Computed values

According to HSE12, tetragonal HfTaMg2 (No. 123) has a density of states within about 0.2 eV of the Fermi level of 0.623 states/eV per atom and a mean Fermi velocity of 4.353 10⁵ m/s.

At the HISS level, tetragonal Sr4CuAu (No. 123) shows a density of states within about 0.2 eV of the Fermi level of 0.866 states/eV per atom.

According to BLYP, TiReSi (P-62m) has a density of states within about 0.2 eV of the Fermi level of 0.266 states/eV per atom.

According to MS-PBEl, trigonal B3AlP2Sb2 (No. 156) has a density of states within about 0.2 eV of the Fermi level of 0.183 states/eV per atom.

According to SOGGA11, ScPSe (I4/mmm) (remark: doubtful: the k-mesh, or the interpolation on it, may be too coarse) has a density of states within about 0.2 eV of the Fermi level of 0.142 states/eV per atom.

At the HSE level, rhombohedral NiCoGe2Si2 (No. 160) shows a density of states within about 0.2 eV of the Fermi level of 0.154 states/eV per atom.

According to HSE, HfZnIn2 (P4/mmm) has a density of states within about 0.2 eV of the Fermi level of 0.269 states/eV per atom, a shear modulus (Hill average) of 52.46 GPa, a Young's modulus (Hill average) of 132.4 GPa, an elastic constant C11 of 160.8 GPa, an elastic constant C12 of 53.73 GPa and an elastic constant C13 of 59.13 GPa.

At the HSE level, tetragonal Hf2Sn (No. 139) shows a density of states within about 0.2 eV of the Fermi level of 0.295 states/eV per atom and a mean Fermi velocity of 4.433 10⁵ m/s.

At the OFR2 level, tetragonal LuMo2Si2 (No. 139) shows a density of states within about 0.2 eV of the Fermi level of 0.806 states/eV per atom.

According to WC, LaScPt2Zn (I-4m2) (-3% biaxial strain in the (001) plane) has a density of states within about 0.2 eV of the Fermi level of 0.675 states/eV per atom.

At the GGA-PBEsol level, HfNbC2 (R3m) (on the lattice of TiNbC2) shows a density of states within about 0.2 eV of the Fermi level of 0.434 states/eV per atom and a mean Fermi velocity of 3.371 10⁵ m/s.

At the GGA-PBEsol level, tetragonal CaRhSi5 (No. 123) (on the lattice of CaRhAl5) shows a density of states within about 0.2 eV of the Fermi level of 0.315 states/eV per atom.